Crystal & Space group & Case & Method & Remark & Result \\
\hline
hexagonal InGaO3 & P63/mmc & - & DFT (r2SCAN) & - & hole eff. mass (directional harmonic avg.) 1.610 m₀ \\
InGa6ScN8 & P-42m, No. 111 & - & DFT (PBE) & - & hole eff. mass (directional harmonic avg.) 1.652 m₀ \\
ScInN2 & Cm, No. 8 & -1.2% strain applied along the [100] axis & DFT (PBE) & doubtful & hole eff. mass (directional harmonic avg.) 0.861 m₀ \\
H2O & P42nm, No. 102 & +2.4% strain applied along the [001] axis & rev-vdW-DF2 & - & hole eff. mass (directional harmonic avg.) 2.360 m₀; E_strained − E_unstrained 0.134 meV per atom; applied uniaxial stress (σ > 0 for tension) 0.520 GPa \\
YGe2SbTe5 & P3m1, No. 156 & - & DFT (LDA) & - & hole eff. mass (directional harmonic avg.) 0.155 m₀ \\
K6ZnSe4 & P63mc, No. 186 & (0001) plane strained biaxially by -1.5% & DFT (PBE) & - & hole eff. mass (directional harmonic avg.) 1.186 m₀; E_strained − E_unstrained 1.883 meV per atom; mean in-plane stress (negative in compression) -0.582 GPa \\
WMoO6 & P21/m, No. 11 & - & rev-vdW-DF2 & - & hole eff. mass (directional harmonic avg.) 1.742 m₀ \\
Ba2ZrTiO6 & Pmm2, No. 25 & +0.75% strain applied along the [001] axis & WC & doubtful & hole eff. mass (directional harmonic avg.) 1.264 m₀ \\
SrAl6HfO12 & C2, No. 5 & (001) plane strained biaxially by +1.5% & DFT (PBE) & doubtful & hole eff. mass (directional harmonic avg.) 3.443 m₀ \\
Pb4HfZrSn2O12 & Amm2, No. 38 & (100) plane strained biaxially by +1% & DFT (PBE) & - & hole eff. mass (directional harmonic avg.) 0.650 m₀ \\
MgMnSe2 & P-4m2, No. 115 & - & r2SCAN+rVV10 & doubtful & hole eff. mass (directional harmonic avg.) 1.297 m₀ \\
Cs2In2Br3F3 & R3m, No. 160 & - & DFT (LDA) & - & hole eff. mass (directional harmonic avg.) 1.238 m₀ \\
Zr3TiSe8 & I-42m, No. 121 & - & DFT (PBE) & doubtful: the gap is so narrow that the bands may be inverted & hole eff. mass (directional harmonic avg.) 0.309 m₀ \\
SrAl2HfO6 & P4/mmm, No. 123 & - & DFT (LDA) & - & hole eff. mass (directional harmonic avg.) 1.701 m₀ \\
CdZn4Te5 & I-4m2, No. 119 & - & DFT (LDA) & - & hole eff. mass (directional harmonic avg.) 0.174 m₀ \\
Li2AgCl3 & Immm & +1.6% biaxial strain in the (100) plane & DFT (PBEsol) & doubtful & hole eff. mass (directional harmonic avg.) 1.323 m₀ \\